First-principles data

| crystal | system | method | remark | log10 uptake-rate ratio, W(110) over SiOCH, at 150 °C (lower bound) | upper bound of log_10(r_W(110)/r_SiOCH), r = uptake rate, at 150 °C |
|---|---|---|---|---|---|
| clean W(110) vs. SiOCH modelled as methylated a-SiO₂ with 2.8 Si-CH₃/nm² and 1.4 OH/nm² | initial uptake of bis(ethylcyclopentadienyl)ruthenium after the inhibitor acetylacetone (enol) (100 Pa; a layer with a one-molecule gap in each cell wherever it stays), under 10 Pa of precursor | transition-state theory on r2SCAN+rVV10 (no better than guessing on published processes) | this method missed its lab check on sticking probabilities; first steps on ideal surfaces, not a film's selectivity; one patch of a glass that a learned potential made; the limits are for a further step that takes 1 s or no time; the slab may have a lower form; this approach missed its lab check on selectivity; uptake on SiOCH may be too high; uptake on W(110) may be too high | 18.8 | 22.8 |